According to B3LYP-D4/C-PCM, the third transition state in the aqueous cleavage of the Si-B bond of SiF3-BH3⁻ (a cluster model of boron-doped silicon) by HF (3 further explicit waters, etchant at 1 mol/L, associative path; at this point: Si-B breaks) has a Si–B_LG distance (LG: leaving group) of 2.547 Å and a magnitude of the imaginary wavenumber of 87 cm-1.